Simulation summary

## NbMo2 (space group I4/mmm), (110) surface, 13.4 Å film
LDA results
remark: doubtful: it includes the strain energy of another functional's geometry
specific surface energy: 3.0 J/m^2

## ordered MgIn0.8Al0.2(110) (space group P4/mmm), 8.9 Å film
optB88-vdW results
remark: doubtful: it includes the strain energy of another functional's geometry
specific surface energy: 0.6 J/m^2

## ScZr2In3(100) (space group Cmmm), 4.4 Å film
r2SCAN results
specific surface energy: 1.3 J/m^2

## Mg2ZnN2 (space group I4/mmm), (100) surface, 6.3 Å film
HISS results
remark: doubtful: it includes the strain energy of another functional's geometry
specific surface energy: 1.7 J/m^2